Computed values

Within r2SCAN+rVV10, Co3TiS5 [P2_1/c] is found to have an E_f of -0.8 eV per atom.
W6Ge [P4/mmm] was studied in r2SCAN, where its E_f equals 0.0 eV per atom.
Within r2SCAN, V2Fe4BeSi [P4/mmm] is found to have an E_f of -0.3 eV per atom.
TaIrB [Pnma] was studied in r2SCAN, where its E_f equals -0.7 eV per atom.
Cu4Sc4O9 [P2_1/m] was studied in r2SCAN+U, where its E_f equals -2.6 eV per atom.
As measured, SiO2 (phase not stated) has a formation enthalpy of -911 kJ/mol. Within r2SCAN+rVV10, silica (SiO2) [R-3] is found to have an E_f of -3.0 eV per atom.
Mo3Ag2Si5 [P4/nmm] was studied in r2SCAN, where its E_f equals -0.2 eV per atom.
In experiments on LiAlH4 (monoclinic, P21/c), the formation enthalpy is -117 kJ/mol (298.15 K). LiAlH4 [P2/m] (no spin) was studied in r2SCAN+rVV10, where its E_f equals -0.2 eV per atom.
Co4AgZn5 [P4/mmm] was studied in PBEsol, where its E_f equals 0.0 eV per atom.
Within r2SCAN, FeNi2Al3 [P-3m1] is found to have an E_f of -0.5 eV per atom.
NbRuS4 [C2/m] was studied in r2SCAN+rVV10, where its E_f equals -0.9 eV per atom.
Sr4Be4Si19 [I-43m] was studied in r2SCAN, where its E_f equals -0.2 eV per atom.
NiPd2O5 [P-3] was studied in r2SCAN+U+rVV10, where its E_f equals -0.7 eV per atom.
CsRbKAuPb3Sn [P2_1/m] was studied in r2SCAN+rVV10, where its E_f equals -0.4 eV per atom.
Within PBEsol, V3CrNi8 [Fmmm] is found to have an E_f of -0.2 eV per atom.
Pt2Au2IrO5 [Pm] was studied in r2SCAN, where its E_f equals -0.5 eV per atom.
Within r2SCAN+rVV10, Co2B2O3Se3 [P1] is found to have an E_f of -1.4 eV per atom.
Cu3SnO5 [P2_12_12_1] was studied in r2SCAN+U, where its E_f equals -1.1 eV per atom.
Mn7Ir2Ga [I4_1/amd] was studied in r2SCAN, where its E_f equals -0.3 eV per atom.
GaTiN [Cmce] was studied in r2SCAN, where its E_f equals -1.2 eV per atom.
Ca2Bi2(PO4)3Cl [P1] was studied in r2SCAN+rVV10, where its E_f equals -2.5 eV per atom.
In the lab, Mg2TiO4 (Fd-3m) shows a formation enthalpy of -2164 kJ/mol (298 K). Within r2SCAN, Mg2TiO4 [Cm] is found to have an E_f of -3.0 eV per atom.
Within r2SCAN+rVV10, Cu2AgP2 [P1] is found to have an E_f of 0.0 eV per atom.
ordered Ta0.5Nb0.5Os4 [P2_1/m] (spin polarization neglected) was studied in r2SCAN, where its E_f equals -0.1 eV per atom.